Formula & Symmetry & System & Functional & Remark & Result \\
\hline
scission of surface-bound W(C$_2$H$_4$)Cl$_5$ into surface-bound WCl$_5$ and C$_2$H$_4$ on W(110) & - & - & harmonic transition-state theory on rev-vdW-DF2 & this method missed its lab check on barriers; the path may rise further; only an estimate, as no saddle converged & log10 of the forward rate constant in s⁻¹ (200 °C) 12.0; log10 of the forward rate constant in s⁻¹ (300 °C) 12.0; log10 of the forward rate constant in s⁻¹ (400 °C) 12.0; log10 of the backward rate constant in s⁻¹ (300 °C, per site at unit coverages) -19.7 \\
amorphous In-Ga-O with In:Ga = 2:1 & - & O atom (neighbours In at 2.09 Å (which has 6 O), In at 2.17 Å (6 O), In at 2.22 Å (6 O)), non-defective cell, melt-quench realization 8, spectrum broadened by 1 eV, photon energies calibrated using the experimental ZnO peak & r2SCAN with a full core hole & not checked against measurements; a learned potential made the glass & peak cross-section of the O K-edge absorption (1st of 3 peaks) 0.98 Mb; peak cross-section of the O K-edge absorption (2nd of 3 peaks) 0.74 Mb; peak cross-section of the O K-edge absorption (3rd of 3 peaks) 0.38 Mb \\
reaction Ni(Cp)* + H* → Ni* + CpH* on Al-terminated Ni2Al3(10-11) & - & - & r2SCAN+rVV10//rev-vdW-DF2 & this method puts whole depositions too far uphill & reaction energy (each species adsorbed separately) 1.20 eV \\
GaAs & - & palladium replacing gallium, charge -1, spin 1, about C3v symmetry, nucleus: Ga with 4 As at 2.45 to 2.47 Å, 3.95 Å from the atom with the most spin, mean of 6 alike & PBEsol on HSE06 geometries & the ground state is unsure; sensitive to the k-mesh; the isotropic part lacks core polarization & isotropic ⁶⁹Ga hyperfine coupling a 27.4 MHz; axial ⁶⁹Ga hyperfine coupling b (A∥ = a + 2b) 2.71 MHz \\
Pt & - & silver–vacancy pair moving on the platinum sublattice, path: the lowest for long-range travel & DFT (PBEsol) & a rival form or path lies close; this method missed its lab check & lowest principal value of the saddle's elastic dipole less the ground state's orientation average (positive if it expands the crystal) -0.9 eV; middle principal value of the saddle's elastic dipole less the ground state's orientation average (positive if it expands the crystal) 3.0 eV; highest principal value of the saddle's elastic dipole less the ground state's orientation average (positive if it expands the crystal) 11.1 eV \\
plasma-free ALD of ZrSi$_2$ on the Si-terminated (021) face of ZrSi$_2$ (axes ordered c < a < b) with alternating ZrCl$_4$ and SiH$_3$Cl pulses, ZrCl$_4$ first & - & doses: 10 Pa for 2 s then 100 Pa for 10 s, with 5 s purges & a mean-field microkinetic model on optB88-vdW//rev-vdW-DF2 (worse than guessing on published processes) & this model missed its lab check; some by-products' volatility is assumed; saturation is unsure, as dense layers rebuild the surface; no growth of ZrSi2, with solid ZrCl3 favoured; that may be false, as this functional puts deposition too far uphill & net Si growth per cycle (100 °C) 0.00 atoms/nm²; net Zr growth per cycle (100 °C) 0.00 atoms/nm² \\
undercoordinated O with one Si neighbor near the interface of amorphous SiO$_2$ on monolayer MoS$_2$ & - & 3.4 Å from interface 2 on the amorphous SiO$_2$ side & HISS & one site in one model; the same calculation in HSE06 missed its lab check & transition level above valence band of monolayer MoS2 (0/-1) 1.04 eV \\
amorphous Ga-Zn-O with Ga:Zn = 1:1 & - & Zn atom (bonded to 3 O; 3.96 Å from the defect) at an O vacancy (charge +2; the missing O was bonded to 2 Ga and 1 Zn; nearest metals Ga at 2.7 Å, Ga at 3.2 Å, Ga at 3.3 Å, Zn at 3.4 Å and Ga at 3.5 Å) & LAK on r2SCAN geometries & such values missed their lab check; a learned potential made the glass; includes a lasting rearrangement of the glass & quadrupole coupling C_Q of ⁶⁷Zn 48.4 MHz \\
GaF3(01-12) at its fivefold site & - & reaction Ga(SCH3)* + F* + CH3SH(g) → Ga(SCH3)2* + HF(g) at a top Ga atom (originally bonded to 5 F), 2.01 nm² cell & r2SCAN+rVV10 & not checked against measurements; a state may be metastable & reaction energy of the ligand's uptake -0.05 eV \\
bare amorphous Al2O3 & - & etch step (*Br)(*O)(*OH)2AlBr2 → the surface without it + AlBr3(g) (AlBr3 leaving; once the site has reacted with 3 HBr), at the Al that starts bonded to O at 1.86, O at 1.92, O at 1.96, Br at 2.42, Br at 2.60 and Br at 2.65 Å, whose 1.92 Å bond breaks, whose 1.86 Å bond breaks, whose 1.96 Å bond breaks, 1.11 nm² cell & r2SCAN+rVV10 & one patch of a glass that a learned potential made; the saddle covers only part of the step; the saddle may be that of another motion & computed gap of the thin slab with its surface states (at the transition state) 4.06 eV \\
the aqueous cleavage of the Zr-O bond of Zr(OH)3-OZr(OH)3 (a cluster model of ZrO2) by acid hydrolysis with H3O⁺ & - & no further explicit waters, etchant at 1 mol/L, hydrolysis & ωB97M-V/C-PCM//B3LYP-D4 & this method missed its lab check; includes the metal's uptake of water; the metal may hold too few waters; with so few waters the separated reactants lie too high, so the etchant seems too reactive; forms with a further bridge, which can be much lower, were left out & Gibbs energy of the reactant complex relative to the separated reactants (25 °C) -110.3 kJ/mol; Gibbs energy of the transition state relative to the separated reactants (Zr-O breaks, 25 °C) -16.0 kJ/mol; Gibbs energy of the product complex relative to the separated reactants (25 °C) -12.1 kJ/mol \\
clean (110) surface of molybdenum & - & surface Mo atom (bonded to 10 Mo, and to C of the adsorbate; level with the adsorbate-free surface's top heavy atom; one of 2 alike) beside intact adsorbed CpH, coverage = 0.89/nm2 & r2SCAN on r2SCAN+rVV10 geometries & - & Bader charge of Mo (ground state) 0.12 e; Bader charge of Mo (with the core hole, counting its charge) -0.33 e \\
cubic BN & F-43m & platinum replacing boron & r2SCAN with HSE06 band edges & - & zero phonon line (hole capture at charge -1) 3.80 eV; relaxation energy (hole capture at charge -1) 0.52 eV; mean phonon energy (hole capture at charge -1) 113 meV; lower bound on the Huang Rhys factor (hole capture at charge -1) 4.6; classical barrier to nonradiative capture (hole capture at charge -1) 5.11 eV; emission width at 300 K (hole capture at charge -1) 0.58 eV \\
restructured bare β-Si$_3$N$_4$(0001) surface & - & one impact of a neutral 25 eV Ar atom, θ = 0° from the surface normal, impact parameter b = 0.67 Å (N, depth 0.5 Å) and 1.64 Å (Si, depth 0.9 Å), T$_{slab}$ = 0 K, depth = 0 at the topmost host atom, negative above & r2SCAN molecular dynamics & one trajectory, not a mean & kinetic energy of the slab (at 295.5 fs) 4.82 eV \\
cubic BAs & F-43m & Cr on B's site, net spin 3 μB at charge 0 and 4 μB at charge -1 & DD-r2SCAN & such values missed their lab check & emission width at 0 K (electron capture at charge 0) 0.10 eV; emission width at 0 K (hole capture at charge -1) 0.12 eV \\
sinoite (Si$_2$ON$_2$) & - & sodium replacing silicon & r2SCAN meta-GGA & this charge state isn't settled & distance from the Na atom to its nearest neighbour, O (charge -1) 2.14 Å; displacement of the Na atom from the lattice site (charge -1) 2.26 Å \\
monoclinic HfO$_2$ & - & lanthanum–tungsten complex (La$_{\mathrm{Hf}}$–W$_{\mathrm{Hf}}$), global-minimum configuration found for each charge state & DD-r2SCAN & not checked against measurements & transition level above valence band (+1/0) 3.44 eV; pressure coefficient of the transition level's height above the valence band (+1/0) 4 meV/GPa; pressure coefficient of the transition level's depth below the conduction band (+1/0) 4 meV/GPa \\
OH-terminated α-cristobalite SiO$_2$(101) with 4.9 single Si-OH groups per nm² & - & band of the C-H stretch of CH bonded to two C and Ru (5 modes per cell) at the reacting site after the step O-H* + RuCpEt(CO)2 → O-Ru(C5H5)(CO)2* + C2H6, 1.6 nm² surface cell & rev-vdW-DF2 & such values missed their lab check in r2SCAN+rVV10; the product may have lower forms & harmonic wavenumber (intensity-weighted mean) 3160 cm-1 \\
SiH2Cl adsorbed on Si-terminated MnP-type RhSi(011) (axes b < a < c) precovered with 4.4 PF3 per nm² & - & supercell area of 1.58 nm² & rev-vdW-DF2 & - & net Bader charge on the adsorbate 0.11 e; work function change on adsorption -0.08 eV; highest harmonic wavenumber of the adsorbate 2211 cm-1 \\
amorphous In-Zn-O with In:Zn = 5:1 & - & O atom (of a hydroxyl; neighbours In at 2.26 Å (which has 6 O), In at 2.30 Å (5 O), In at 2.33 Å (6 O); H at 1.007 Å; 1.01 Å from the defect) at interstitial H (charge +1; as a hydroxyl; nearest metals In at 2.6 Å, In at 2.7 Å, In at 2.8 Å, In at 2.9 Å and In at 3.0 Å) & r2SCAN meta-GGA & such values missed their lab check; a learned potential made the glass; the sign means little, as η is near 1 & quadrupole coupling C_Q of ¹⁷O -2.82 MHz; field-gradient asymmetry η 0.91 \\
GaN & - & lithium–manganese complex (Li$_{\mathrm{Ga}}$–Mn$_{\mathrm{Ga}}$), charge -1, Cs symmetry, local vibrational mode: the 7th highest of 7, in a phonon gap & r2SCAN meta-GGA & its lab check passed, but had no case like this & harmonic wavenumber 392 cm-1; harmonic wavenumber (⁶Li in place of ⁷Li at the defect's Li) 418 cm-1 \\
gaseous V(SiMe3)Cl2 & - & name: dichloro(trimethylsilyl)vanadium & ωB97M-V//ωB97X-D3(BJ) & not checked against measurements & adiabatic ionization energy (the cation is rearranged) 6.24 eV \\
cubic CoSi$_2$ & Fm-3m & O at a vacancy trap on the Si sublattice, O coordination: 1 Si + 2 Co & RPBE on rescaled r2SCAN geometries & not checked against measurements & binding energy of interstitial O to the vacancy (positive if they attract, without zero-point energy) 0.48 eV; binding energy of interstitial O to the vacancy (positive if they attract, with zero-point energy from r2SCAN) 0.47 eV \\
clean (110) surface of tantalum & - & C atom (bonded to 3 H and N; one of 2 alike) of intact adsorbed SiMe3(NMe2), coverage = 0.81/nm2 & r2SCAN ΔSCF on r2SCAN+rVV10 geometries & not checked against measurements & core-level C 1s binding-energy shift (relative to C bonded to 3 H and N in gaseous SiMe3(NMe2), after adding the adsorbate-free surface's work function) -0.42 eV; initial-state part of the C 1s shift (relative to C bonded to 3 H and N in gaseous SiMe3(NMe2), after adding the adsorbate-free surface's work function) 2.00 eV; final-state (screening) part of the C 1s shift (relative to C bonded to 3 H and N in gaseous SiMe3(NMe2), after adding the adsorbate-free surface's work function) -2.42 eV \\
subsurface interstitial F under the Nb(110) surface & - & 1.6 F atoms/nm², most stable site up to 2.15 Å deep & BEEF-vdW on rescaled rev-vdW-DF2 geometries & the same calculation in rev-vdW-DF2 missed its lab check on pure metals & absorption energy (F taken from gaseous HF minus ½ H2, negative if exothermic) 1.79 eV; energy relative to F on the surface 3.79 eV \\
ZnSe & - & hydrogen in an interstitial position, charge +1, atom: Se with 1 H at 1.48 Å and 3 Zn at 2.53 Å, 1.5 Å from the defect & PBEsol ΔSCF on r2SCAN geometries & such values missed their lab check, which had only other elements & core-level Se 3d binding-energy shift (relative to the perfect crystal) 1.27 eV \\
monoclinic HfO$_2$(001) film with Ti$_3$AlC(001) top and bottom electrodes & - & Hf atom (bonded to 7 O at 2.02 to 2.32 Å; bonded to the added O; 3.0 Å into the monoclinic HfO2(001) from the electrode's outer plane) at interstitial O (1.9 Å into the monoclinic HfO2(001) from the electrode's outer plane) in a stack & r2SCAN meta-GGA & one small model of the interface; the stack's own moments are left out & Bader charge of Hf (ground state) 2.72 e; gain of electrons on the atom with a core hole (in the bands within about 1 eV of the Fermi level) 0.67 \\
MgO & - & nitrogen replacing oxygen, net spin moment: 1 μB for charge 0, 0 μB for charge -1 & r2SCAN meta-GGA & the carrier changes its orbital on the way; from an extrapolated curve; such barriers missed their lab check, and real ones can be far lower & classical capture barrier from the configuration-coordinate curves (hole capture at charge -1) 0.07 eV \\
amorphous In-Ga-O with In:Ga = 1:5 & - & Ga atom (bonded to 4 O; 3.56 Å from the defect) at an O vacancy (charge +2; the missing O was bonded to 1 In and 2 Ga; nearest metals Ga at 1.7 Å, Ga at 2.3 Å, In at 2.5 Å, Ga at 3.0 Å and Ga at 3.2 Å) & r2SCAN meta-GGA & not checked against measurements; a learned potential made the glass; without the cell's charged background, about 0.2 eV higher per unit of positive charge; with the core hole its sign may differ & initial-state Ga 1s binding-energy shift (relative to its element's mean in the defect-free film) -0.33 eV; initial-state Ga 1s binding-energy shift (relative to the same atom without the defect) -0.03 eV \\
one Si atom on free-standing graphene with a divacancy rebuilt as three pentagons and three heptagons & - & - & transition-state theory on HSE06-D3(BJ) on r2SCAN+rVV10 geometries & not checked against measurements; bonds of the sheet break open; rough, by a factor of ten or more; no tunnelling & log10 of the rate of crossing the barrier through the sheet in s⁻¹ (from where it lands, 25 °C) -47.5; log10 of the rate of crossing the barrier through the sheet in s⁻¹ (from where it lands, 400 °C) -14.1 \\
fluorinated anatase TiO2(101), with 10.3 F per nm² & - & reaction Ti* + 4 F* + SiH4(g) → Ti vacancy + TiHF3(g) + SiH3F(g) at a top Ti atom (originally bonded to 4 O and 2 F), 1.16 nm² cell & r2SCAN+rVV10 & this method missed its lab check on which materials etch & overall reaction energy per atom removed 4.50 eV \\
cubic Zn$_4$SeS$_3$ & P-43m & nitrogen replacing selenium, atomically ordered alloy & r2SCAN with HSE06 band edges & a further charge may be stable; this method missed its lab check & highest stable charge 0.00 e; lowest stable charge -1 e \\